DFT results

When a two-dimensional structure of Ge$_5$SiAsP$_5$ (Cm) (1-layer slab) is calculated with HSE06@PBE (remark: doubtful), the IP is 6.0 eV. We ran DFT-PBE on a film, in (001) orientation, of Sn$_4$Au (~10 Å thick) and found that its cell length a is 6.665 angstrom, its lattice constant b is 11.98 angstrom, its mean nearest-neighbour distance is 2.829 angstrom and its z$_{max}$ − z$_{min}$ of the atomic positions is 8.875 angstrom. We ran DFT-r2SCAN on substitutional Al on the Ge site (site 2 of 2) in ordered Ge$_{0.75}$Si$_{0.25}$O$_2$ (C2) (sublattice concentration 1/6) and found that its theoretical largest spacing between adjacent energy levels near the Fermi level is 4.345 eV and its theoretical E$_{LUMO}$ − E$_{HOMO}$ is 0.174 eV. When the (001) surface of SnGeO4 (P21/c) (5.0 Å film) is calculated with HSE06@PBE, the IP is 8.7 eV. When the (010) surface plane of monoclinic caustic soda (15.2 Å thick film) is calculated with PBE+D3, the E$_{vac}$ − E$_{CBM}$ is 1.0 eV. When a film, in (010) orientation, of InScYN$_3$ (film thickness ~7 Å, plane indexed on the ordered lattice) is calculated with HSEsol, the theoretical E$_g$ (direct) is 2.450 eV. We ran DFT-HSE06 on the neutral Te vacancy in ordered Cd$_{0.5}$Zn$_{0.5}$Te (P-4m2) (cell size N$_{atoms}$ = 32) and found that its theoretical largest spacing between adjacent energy levels near the Fermi level is 2.234 eV and its theoretical E$_{LUMO}$ − E$_{HOMO}$ is 2.234 eV. We ran SevenNet-0 (machine-learned potential) on the (100) surface plane of Al$_3$Ni$_2$Pt (Cmmm) (6.2 Å thick film) and found that its γ$_{surf}$ is 1.1 J m⁻².